With rev-vdW-DF2, we obtain for the band of the N-C stretch of CH3 bonded to N (mixed with the C-C stretch of CH3 bonded to C; the lower in wavenumber of 2 such; 2 modes per cell) at the reacting site before the step O-H* + O-Hf(NEtMe)3* → (O)2Hf(NEtMe)2* + HNEtMe (earlier: Hf(NEtMe)4 binds at O-H and loses NEtMe as HNEtMe) on a-SiO2 with 4.1 surface OH sites per nm² (lateral cell size 1.5 nm²) (remark: such values missed their lab check in r2SCAN+rVV10; one small patch, and a learned potential made the glass) an intensity-weighted band centre (harmonic) of 985 cm⁻¹. With DFT (PBEsol), we obtain for the band of the antisymmetric B-H stretch of BH2 bonded to two Ge (one mode per cell) at the reacting site after the step BH3(g) + H* → BH2* + H2(g) (at a surface Ge atom next to Ge) on H-terminated Si(001)-(2×1) (lateral cell size 2.4 nm²) (remark: the product may have lower forms) a band position (harmonic approximation) of 2537 cm⁻¹.